First-principles data

formula & case & method & remark & net spin moment (charge state +2) [μB] & shortest distance across the vacancy, Si-Si (charge state +2) [Å] \\
\hline
V_C near the SiO₂/4H-SiC(1-100) interface & at a depth of 5.6 Å in the 4H-SiC from interface 2, site bound to 4 Si & HSE06 hybrid DFT & one site in one model & 0.00 & 3.24 \\